## Co17Sb (C2/m), middle pair
r2SCAN meta-GGA results
electronic density of states near the Fermi level (within about 0.4 eV): 0.819 states/eV per atom
spin polarisation near the Fermi level: -63.14 %
total spin magnetic moment of the cell: 58.59 μ_B
max. atomic spin moment ms: 1.907 μ_B
E_int of the pair (< 0 for attraction): -0.137 eV

## ZnAl (P4/nmm), neutral C interstitial, 32-atom cell
AM05 results
remark: doubtful
electronic density of states near the Fermi level (within about 0.4 eV): 0.316 states/eV per atom

## FeSi2 (P4/mmm)
optB86b-vdW results
electronic density of states near the Fermi level (within about 0.4 eV): 0.414 states/eV per atom

## Mg2La3Ag (P4/mmm), Au substituting for Ag, 1 in 4
HSE06 hybrid DFT results
electronic density of states near the Fermi level (within about 0.4 eV): 0.818 states/eV per atom

## Hf4NbC5 (C2/m), Zr substituting for Hf (site 1 of 2), 1 in 12
r2SCAN meta-GGA results
electronic density of states near the Fermi level (within about 0.4 eV): 0.196 states/eV per atom

## tetragonal MgMnSn intermetallic (P4/nmm), Zn_Mg center, substitution level 1/8
r2SCAN meta-GGA results
electronic density of states near the Fermi level (within about 0.4 eV): 0.430 states/eV per atom
spin polarisation near the Fermi level: -27.76 %
total spin magnetic moment of the cell: 30.78 μ_B
max. atomic spin moment ms: 4.045 μ_B

## tetragonal AgInGa5 intermetallic (P4/mmm)
optB88-vdW results
electronic density of states near the Fermi level (within about 0.4 eV): 0.391 states/eV per atom

## hexagonal calcium zirconium nitride CaZr3N4 (P6_3/mmc), V_Zr^{×} center (site 2 of 2), cell size N_atoms = 48
HSE06 hybrid DFT results
electronic density of states near the Fermi level (within about 0.4 eV): 0.176 states/eV per atom

## tetragonal La3YIn4 intermetallic (P4/mmm), In_La^{×} center (8-fold site), cell size N_atoms = 32
DFT-LDA results
electronic density of states near the Fermi level (within about 0.4 eV): 0.756 states/eV per atom

## monoclinic hafnium zirconium titanium nitride Hf3Zr4TiN8 (Cm)
DFT (PBEsol) results
electronic density of states near the Fermi level (within about 0.4 eV): 0.331 states/eV per atom

## A15 Nb3Si (Pm-3n), Sn_Si center, substitution level 1/8
DFT (PBEsol) results
electronic density of states near the Fermi level (within about 0.4 eV): 1.058 states/eV per atom

## IrRhZnAl (P-43m)
BEEF-vdW results
electronic density of states near the Fermi level (within about 0.4 eV): 0.332 states/eV per atom

## tetragonal NbMoNi2Al4 intermetallic (P-4m2), V_Mo^{×} center, cell size N_atoms = 32
vdW-DF2 results
electronic density of states near the Fermi level (within about 0.4 eV): 0.816 states/eV per atom

## MoCoGe (Pnma)
r²SCAN+rVV10 results
electronic density of states near the Fermi level (within about 0.4 eV): 0.849 states/eV per atom

## hexagonal magnesium antimonide Mg7Sb (P-6m2), In_Mg center (site 2 of 3), substitution level 1/42
optB88-vdW results
electronic density of states near the Fermi level (within about 0.4 eV): 0.376 states/eV per atom

## tetragonal Ru2PtCoAl4 intermetallic (P4/mmm), Fe_Ru center (site 1 of 2), substitution level 1/8
DFT (PBEsol) results
electronic density of states near the Fermi level (within about 0.4 eV): 0.494 states/eV per atom
spin polarisation near the Fermi level: 0.09 %
total spin magnetic moment of the cell: 0.398 μ_B
max. atomic spin moment ms: 0.136 μ_B

## orthorhombic calcium iridium platinum silicide Ca2Ir3PtSi4 (C222), Fe_Ir center (4-fold site), substitution level 1/9
DFT (PBEsol) results
electronic density of states near the Fermi level (within about 0.4 eV): 0.482 states/eV per atom

## tetragonal Sr8Pd5Au intermetallic (I-4)
HSE06 hybrid DFT results
electronic density of states near the Fermi level (within about 0.4 eV): 0.397 states/eV per atom

## tetragonal MnCoFe3Ni3 intermetallic (I4mm)
r2SCAN meta-GGA results
electronic density of states near the Fermi level (within about 0.4 eV): 0.727 states/eV per atom
spin polarisation near the Fermi level: -58.66 %
max. atomic spin moment ms: 3.567 μ_B
energy relative to the composition-weighted average of Mn2Fe3Ni3 and Co2Fe3Ni3 in their P4mm forms: 7.603 meV atom⁻¹

## orthorhombic La2PdCu3Al4 intermetallic (C222), Fe_Cu center (4-fold site), substitution level 1/9
DFT (PBEsol) results
electronic density of states near the Fermi level (within about 0.4 eV): 0.692 states/eV per atom
spin polarisation near the Fermi level: -0.91 %
total spin magnetic moment of the cell: 0.205 μ_B
max. atomic spin moment ms: 0.291 μ_B

## tetragonal Mg4RhAg intermetallic (P4/mmm)
HSE06 hybrid DFT results
electronic density of states near the Fermi level (within about 0.4 eV): 0.250 states/eV per atom

## UPdCu4 (F-43m)
DFT (PBEsol) results
remark: doubtful: the average over energy may be far from the value at the Fermi level itself, and can even change the other way
electronic density of states near the Fermi level (within about 0.4 eV): 1.979 states/eV per atom

## hexagonal Hf3Zr3MnSn2 intermetallic (P-62m)
SCAN+rVV10 results
electronic density of states near the Fermi level (within about 0.4 eV): 0.959 states/eV per atom

## B2 RhIn, Zr_In center, x_Zr = 12.5%
HSE06 hybrid DFT results
electronic density of states near the Fermi level (within about 0.4 eV): 0.407 states/eV per atom

## SrPdAu4 (P-6m2)
optB88-vdW results
remark: doubtful
electronic density of states near the Fermi level (within about 0.4 eV): 0.264 states/eV per atom

## orthorhombic BaPd2Al5 intermetallic (Immm), H_i^{×} center, cell size N_atoms = 32
DFT (PBEsol) results
electronic density of states near the Fermi level (within about 0.4 eV): 0.318 states/eV per atom

## monoclinic Gd3CI3 (P2_1/m), Y_Gd center (3-fold site), substitution level 1/12
DFT (PBEsol) results
electronic density of states near the Fermi level (within about 0.4 eV): 1.027 states/eV per atom
spin polarisation near the Fermi level: -73.54 %
total spin magnetic moment of the cell: 77.5 μ_B
max. atomic spin moment ms: 6.960 μ_B

## rhombohedral Ni2AuSn4 intermetallic (R-3m)
r2SCAN meta-GGA results
electronic density of states near the Fermi level (within about 0.4 eV): 0.356 states/eV per atom

## orthorhombic tungsten rhodium boride W3RhB3 (Cmcm), V_W^{×} center (4-fold site), cell size N_atoms = 42
r2SCAN meta-GGA results
electronic density of states near the Fermi level (within about 0.4 eV): 0.386 states/eV per atom

## trigonal InAl5P4Sb2 (P3m1), Se_Sb center (next to 1 Al and 3 In), substitution level 1/6
MS-B86bl results
electronic density of states near the Fermi level (within about 0.4 eV): 0.171 states/eV per atom

## hexagonal lanthanum zinc silicide LaZnSi (P6_3/mmc)
r²SCAN+SOC results
electronic density of states near the Fermi level (within about 0.4 eV): 0.560 states/eV per atom

## Nb3MoS7Se (R3m), neutral S vacancy (site 1 of 7), 36-atom cell
r²SCAN+SOC results
electronic density of states near the Fermi level (within about 0.4 eV): 0.608 states/eV per atom